At the r2SCAN level, the (001) surface of Ba3SiO (space group Pnma) (7.4 Å film) shows an electron affinity of 1.46 eV.
According to HSE06, Al6PdGe2 (space group No. 157) has a density of states within about 0.4 eV of the Fermi level of 0.274 states/eV per atom.
According to SevenNet-0 (machine-learned potential), a neutral Ti-on-Zr antisite defect (Ti_Zr) in Ti2ZrGeO8 (space group No. 21) (relative to the pure elements, supercell of 72 atoms) has a formation energy of 0.61 eV.
According to vdW-DF3-opt2, Al2MoTi(100) surface (space group No. 44) (12.2 Å thick film) has a density of states within about 0.2 eV of the Fermi level of 0.805 states/eV per atom.
At the r²SCAN+rVV10 level, a Ga dopant on a Cd site (Ga_Cd) in ordered Cd0.25Hg0.5Zn0.25S (space group No. 156) (substitution level 1/4) shows a substitution energy of 0.61 eV.
According to HSE06, CoFe2B2(101) surface (space group No. 127) (7.6 Å thick film) has a net magnetic moment of 1.39 μB per atom.
According to r2SCAN, AlCu14Au (space group No. 38) has a density of states within about 0.4 eV of the Fermi level of 0.296 states/eV per atom.
According to r2SCAN, Sn6Cu4AuCo (space group No. 164) has an elastic constant C33 of 153.2 GPa, an elastic constant C44 of 60.18 GPa, a Poisson's ratio (Hill average) of 0.311, a longitudinal speed of sound in a polycrystal of 4.130 km/s, a transverse speed of sound in a polycrystal of 2.164 km/s and an elastic Debye temperature of 270.8 K.
According to HSE06, a neutral In vacancy (V_In) in InSc2Mg (space group No. 47) (relative to the pure elements, supercell of 32 atoms) (remark: doubtful: it includes the strain energy of another functional's geometry) has a formation energy of 2.74 eV.
According to HSE06, a B dopant on a C site (B_C) (site 2 of 2) in Ti8C3N4 (space group No. 12) (substitution level 1/6) has a density of states within about 0.4 eV of the Fermi level of 0.223 states/eV per atom.
At the MACE-MPA-0 (machine-learned potential) level, Zr3PbSrO8 (space group No. 8) shows a shear modulus (Hill average) of 33.39 GPa, a Young's modulus (Hill average) of 89.56 GPa, a highest zone-centre vibration of the computed cell of 588.8 cm⁻¹, an energy of mixing from Sr2Zr3O8 and Pb2Zr3O8 in the C2/m structure of -0.930 meV/atom, a Poisson's ratio (Hill average) of 0.341 and a longitudinal speed of sound in a polycrystal of 5.019 km/s.
According to PBEsol, the (110) surface of Pt2Ni3Al5 (space group P4/mmm) (8.3 Å film) has a surface energy of 1.52 J/m².